Simulation summary

Q: What does DFT (PBEsol) give for CsCl-type ScMg?
A: The electronic DOS in a window of about ±0.2 eV centered on the Fermi energy is 1.219 states/eV per atom, the mean magnitude of the group velocity on the Fermi surface is 3.091 10⁵ m/s, the Voigt–Reuss–Hill shear modulus is 30.03 GPa, the aggregate Young's modulus Y (VRH) is 75.58 GPa, the elastic constant C11 is 67.20 GPa and the elastic constant C12 is 44.58 GPa.

Q: What does DFT (r2SCAN) give for β-Sn in I4_1/amd?
A: The electronic DOS in a window of about ±0.2 eV centered on the Fermi energy is 0.448 states/eV per atom, the mean magnitude of the group velocity on the Fermi surface is 13.29 10⁵ m/s, the Drude plasma energy ħω_p averaged over directions is 9.092 eV, the ħω_p,ab is 9.348 eV, the ω_p ∥ c is 8.555 eV and the product of resistivity and electron mean free path, averaged over directions is 8.622 10⁻¹⁶ Ω m².

Task: estimate the DFT (r2SCAN) result for WMoCuAl5 in P4/mmm.
Answer: electronic DOS in a window of about ±0.2 eV centered on the Fermi energy 0.094 states/eV per atom, Voigt–Reuss–Hill shear modulus 115.0 GPa, aggregate Young's modulus Y (VRH) 279.3 GPa, elastic constant C11 274.2 GPa, elastic constant C12 145.1 GPa and elastic constant C13 74.91 GPa

Task: estimate the DFT (PBE) result for tetragonal VWGe4 (vanadium tungsten germanide) in P4/mmm.
Answer: electronic DOS in a window of about ±0.2 eV centered on the Fermi energy 0.393 states/eV per atom

Task: estimate the rSCAN result for CoGa3 in P4/mmm (on the lattice of CoAl3).
Answer: electronic DOS in a window of about ±0.2 eV centered on the Fermi energy 0.463 states/eV per atom and mean magnitude of the group velocity on the Fermi surface 6.540 10⁵ m/s

Q: What does DFT (PBEsol) give for hexagonal Nb2BAs in P6_3/mmc?
A: The electronic DOS in a window of about ±0.2 eV centered on the Fermi energy is 0.292 states/eV per atom, the Voigt–Reuss–Hill shear modulus is 132.1 GPa, the aggregate Young's modulus Y (VRH) is 326.3 GPa, the elastic constant C11 is 323.5 GPa, the elastic constant C12 is 124.0 GPa and the elastic constant C13 is 147.4 GPa.

Q: What does DFT (PBEsol) give for Nb3Sb in Pm-3n (remark: doubtful)?
A: The electronic DOS in a window of about ±0.2 eV centered on the Fermi energy is 0.470 states/eV per atom.

Task: estimate the AM05 result for trigonal CaAl2Si2 (calcium aluminum silicide) in P-3m1.
Answer: electronic DOS in a window of about ±0.2 eV centered on the Fermi energy 0.147 states/eV per atom

Task: estimate the r2SCAN+D3(BJ) result for zinc-blende Sn0.5Ge0.5.
Answer: electronic DOS in a window of about ±0.2 eV centered on the Fermi energy 0.011 states/eV per atom

Task: estimate the DFT (PBE) result for rock-salt LaP in Fm-3m.
Answer: electronic DOS in a window of about ±0.2 eV centered on the Fermi energy 0.075 states/eV per atom

Task: estimate the DFT (LDA) result for tetragonal ZrS (zirconium sulfide) in P4/nmm.
Answer: electronic DOS in a window of about ±0.2 eV centered on the Fermi energy 0.600 states/eV per atom and mean magnitude of the group velocity on the Fermi surface 5.748 10⁵ m/s

Q: What does DFT (PBEsol) give for anti-CdI2-type Ag2F (under uniaxial strain of +1% in the [1-100] direction)?
A: The electronic DOS in a window of about ±0.2 eV centered on the Fermi energy is 0.124 states/eV per atom, the Drude plasma energy ħω_p averaged over directions is 4.701 eV, the product of resistivity and electron mean free path, averaged over directions is 22.70 10⁻¹⁶ Ω m², the energy difference ΔE with respect to the unstrained lattice is 0.321 meV per atom and the uniaxial stress σ (positive in tension) is 0.699 GPa.

Task: estimate the DFT (PBEsol) result for CsCl-type RuV.
Answer: electronic DOS in a window of about ±0.2 eV centered on the Fermi energy 1.533 states/eV per atom, mean magnitude of the group velocity on the Fermi surface 3.140 10⁵ m/s, Voigt–Reuss–Hill shear modulus 85.44 GPa, aggregate Young's modulus Y (VRH) 232.4 GPa, elastic constant C11 356.9 GPa and elastic constant C12 236.8 GPa

Task: estimate the DFT (PBEsol) result for tetragonal intermetallic MoCu in P4/nmm.
Answer: electronic DOS in a window of about ±0.2 eV centered on the Fermi energy 0.588 states/eV per atom and mean magnitude of the group velocity on the Fermi surface 4.027 10⁵ m/s

Task: estimate the DFT (PBEsol) result for B2 CuPd (remark: doubtful).
Answer: electronic DOS in a window of about ±0.2 eV centered on the Fermi energy 0.650 states/eV per atom

Task: estimate the DFT (PBE) result for rock-salt TaC in Fm-3m.
Answer: electronic DOS in a window of about ±0.2 eV centered on the Fermi energy 0.310 states/eV per atom and mean magnitude of the group velocity on the Fermi surface 9.716 10⁵ m/s